Calculated properties

r²SCAN with a full core hole gives an O atom (neighbours Ga at 1.86 Å (which has 4 O), Ga at 1.87 Å (3 O), In at 2.27 Å (6 O); 2.2 Å from the defect) at an O vacancy (charge 0; the missing O was bonded to 1 In and 2 Ga; nearest metals Ga at 1.2 Å, In at 2.2 Å, Ga at 2.6 Å, Ga at 2.8 Å and Ga at 3.5 Å) in amorphous indium gallium oxide with an atomic In:Ga ratio of 1:2 (remark: such values missed their lab check; a learned potential made the glass) a shift of the onset of the O K-edge absorption (relative to the same atom without the defect) of -0.14 eV and a shift of the centroid of the O K-edge absorption (relative to the same atom without the defect) of -0.50 eV.
r²SCAN on HSE06 geometries gives $\mathrm{N_{i}}$-$\mathrm{Ga_{Al}}$ in AlN (charge +2, spin 1/2, about C1 symmetry, nucleus: N with 1 N at 1.18 Å and 2 Al at 1.95 to 2.00 Å, part of the defect, 1.18 Å from the atom with the most spin) (remark: in a test radical the isotropic part was over 25% off the all-electron value) an isotropic ¹⁴N hyperfine coupling a of 6.93 MHz and an axial ¹⁴N hyperfine coupling b (A∥ = a + 2b) of 16.2 MHz.
BEEF-vdW on rev-vdW-DF2 geometries predicts that an ordered monolayer of the alcohol C8H18O (R-OH → RO* + H*, R = octyl, H* on a surface anion) on bare tetragonal SrTiO3(001), TiO2-ended (4.95 molecules per square nanometre, with 3 in the computational cell) (remark: this kind of calculation missed its lab check; such changes were mostly too negative) has a change in work function on coating (the step in the vacuum level, with no band bending) of -0.78 eV.
DFT (PBEsol) predicts that diffusion of the pair of substitutional Ti and a vacancy on Al sites in bulk θ-CuAl2 (remark: not checked against measurements) has a migration barrier of 1.39 eV.
LAK on r²SCAN geometries gives a Zn atom (bonded to 3 O; to 4 O without the defect; 2.57 Å from the defect) at an O vacancy holding two H (charge +2; as one H on metal and a hydroxyl; the missing O was bonded to 2 In and 2 Zn; nearest metals In at 2.1 Å, In at 2.2 Å, Zn at 2.6 Å, Zn at 3.1 Å and Zn at 3.2 Å) in non-crystalline In–Ga–Zn oxide with [In]:[Ga]:[Zn] = 2:1:3 (remark: such values missed their lab check; a learned potential made the glass) a quadrupole coupling C_Q of ⁶⁷Zn of 44.8 MHz.
hybrid DFT (HSE06) predicts that $\mathrm{N_{i}}$-$\mathrm{Ti_{Hf}}$ in monoclinic HfO$_{2}$ (charge +2, spin 1/2, about C1 symmetry, nucleus: Hf with 7 O at 2.06 to 2.28 Å and 1 N at 2.43 Å, 2.43 Å from the atom with the most spin) (remark: the isotropic part lacks core polarization) has an isotropic ¹⁷⁷Hf hyperfine coupling a of -7.47 MHz and an axial ¹⁷⁷Hf hyperfine coupling b (A∥ = a + 2b) of -0.59 MHz.
r²SCAN+rVV10 gives Zr single atom + V_S(top) in free-standing 1T-HfS$_{2}$ monolayer (TS for passing through the sheet) a height above the sheet's mid-plane of 0.11 Å, a Bader charge of Zr of 1.69 e, a shortest Zr-S distance of 2.61 Å, a shortest Zr-Hf distance of 2.81 Å and a deformation energy of the sheet of 5.54 eV.
hybrid DFT (HSE06) predicts that Ir on Si's site in α-quartz SiO2 [P3221] (charge -2, spin 1/2, about C1 symmetry, nucleus: O with 2 Si at 1.59 to 1.64 Å, 4.35 Å from the atom with the most spin) has an isotropic ¹⁷O hyperfine coupling a of -2.27 MHz, an axial ¹⁷O hyperfine coupling b (A∥ = a + 2b) of -0.46 MHz, a quadrupole coupling eQVzz/h of ¹⁷O of -5.09 MHz, a field-gradient asymmetry η of 0.36, a net spin on the atom (in its Voronoi cell) of 0.003 electrons and a net p spin on the atom (in its PAW sphere) of 0.001 electrons.
G0W0@r²SCAN + r²SCAN relaxation energies gives the $\mathrm{Bi_{In}}$ defect in InAl$_{3}$P$_{4}$ [P$\bar{4}$3m] (chemically ordered alloy) (remark: spin-orbit coupling matters here, and is left out; the host's gap may be too narrow; not converged with the cell's size; not checked against measurements) a transition level above valence band (+2/+1) of 0.77 eV and a transition level above valence band (+1/0) of 1.34 eV.
hybrid DFT (HSE06) gives an O vacancy with added N near the interface of amorphous ZrO2 on amorphous SiO2 (1.2 Å into the amorphous ZrO2 from interface 1) (remark: one site in one model) a net spin moment (charge state -1) of 0.00 μB, a length of the N atom's shortest bond, to Zr (charge state -1) of 2.012 Å and an intrinsic atomic orbital (IAO) charge of the N atom (charge state -1) of -0.88 e.
HSE06+D3(BJ)//r²SCAN+rVV10 predicts that a 4-atom Sn cluster on a free monolayer of MoS2, with one top S in 16 missing (unreacted with the surface) (remark: the same calculation in r2SCAN+rVV10 missed its lab check; the flat form isn't level) has an energy of the heaped or upright form less the flat-lying form of 0.33 eV.
DFT (PBEsol) gives a single Co adatom on Au(111) with both in-plane lattice constants reduced by 1.5% (remark: the same calculation in r2SCAN+rVV10 missed its lab check on metal adatoms) an adsorption energy from the free atom (negative if bound) of -3.203 eV.
ωB97M-V/SMD//B3LYP-D4 gives the first transition state for Sn–O bond cleavage in Sn(OH)$_{2}$F-OSn(OH)$_{3}$ (SnO$_{2}$ cluster model) by HCl in water (3 further explicit waters, etchant at 1 mol/L, its parts already together, a path on which the metal first binds the new group; at this point: Sn-Cl forms) a Sn-O Wiberg bond order (bond to the leaving group) of 0.38, an intrinsic atomic orbital charge on the central Sn of 1.98 e, an intrinsic atomic orbital charge on the leaving O of -0.85 e and a Sn-Cl Wiberg bond order (forming bond) of 0.16.
DFT (r2SCAN) gives an O atom (bonded to 2 Ga and 1 Zn; 2.29 Å from the defect) at an O vacancy holding one H (charge +1; as H on metal; the missing O was bonded to 1 Ga and 3 Zn; nearest metals Zn at 1.7 Å, Zn at 2.0 Å, Ga at 2.1 Å, Zn at 2.9 Å and Ga at 3.4 Å) in amorphous Ga-Zn oxide (Ga:Zn = 1:1) (remark: not checked against measurements; a learned potential made the glass; without the cell's charged background, about 0.2 eV higher per unit of positive charge; with the core hole its sign may differ) an initial-state O 1s binding-energy shift (relative to its element's mean in the defect-free film) of -0.12 eV and an initial-state O 1s binding-energy shift (relative to the same atom without the defect) of 0.41 eV.
DFT (r2SCAN) gives BAs [F-43m] (under a constant hydrostatic tension of 2 GPa, in tension along [111], other stresses relaxed, stress and strain counted from the hydrostatic state) a lowest phonon frequency (over a small supercell's wavevectors without the translations, negative if imaginary, at 12.5% tensile strain) of 4.40 THz.
r²SCAN+rVV10//rev-vdW-DF2 gives the elementary step SiBr$_{3}$* → SiBr$_{2}$* + Br* on the Si-terminated (210) surface of HfSi (cell with b < c < a) (remark: not checked against measurements) a reaction energy (each species adsorbed separately) of -0.38 eV.